r2SCAN run on NbCo(10-10) in P63/mmc, t_film = 8.6 Å finished: electronic density of states near the Fermi level (within about 0.2 eV) = 1.153 states/eV per atom
r2SCAN run on Hf5Zn3(110) in P4/mmm, t_film = 11.3 Å finished: electronic density of states near the Fermi level (within about 0.2 eV) = 0.803 states/eV per atom
HSE06 run on Mg6InBi5 in P-1, (010) surface, 6.5 Å film finished: electronic density of states near the Fermi level (within about 0.2 eV) = 0.228 states/eV per atom
PBEsol run on Ti4Ru5Si(110) in P4/mmm, t_film = 8.6 Å (remark: doubtful) finished: electronic density of states near the Fermi level (within about 0.2 eV) = 0.600 states/eV per atom
AM05 run on HfTa3Si2(110) in Fmm2, t_film = 4.4 Å finished: electronic density of states near the Fermi level (within about 0.2 eV) = 0.774 states/eV per atom
HSEsol run on Ru2CoNiGe4(010) in Cm, t_film = 3.7 Å finished: electronic density of states near the Fermi level (within about 0.2 eV) = 0.561 states/eV per atom
HISS run on SrAgIn(10-10) in P-62m, t_film = 6.7 Å (remark: doubtful) finished: electronic density of states near the Fermi level (within about 0.2 eV) = 0.427 states/eV per atom
r2SCAN+SOC run on Pd2AgZn6 in P-62m finished: electronic density of states near the Fermi level (within about 0.2 eV) = 0.277 states/eV per atom
rev-vdW-DF2 run on Y3Ag2Al(10-10) in P-3m1, t_film = 8.7 Å finished: electronic density of states near the Fermi level (within about 0.2 eV) = 0.905 states/eV per atom
r2SCAN+SOC run on NbPt2Pd6 in C2/m finished: electronic density of states near the Fermi level (within about 0.2 eV) = 0.798 states/eV per atom
rVV10 run on MnSnS4 in P2/m, free-standing 2D crystal, number of layers: 2 finished: electronic density of states near the Fermi level (within about 0.2 eV) = 0.198 states/eV per atom, spin polarization ratio near the Fermi energy = 27.38 %, maximum local spin moment = 2.869 Bohr magnetons
AM05 run on La3In2Ge in P-3m1, (10-10) surface, 14.0 Å film finished: electronic density of states near the Fermi level (within about 0.2 eV) = 0.884 states/eV per atom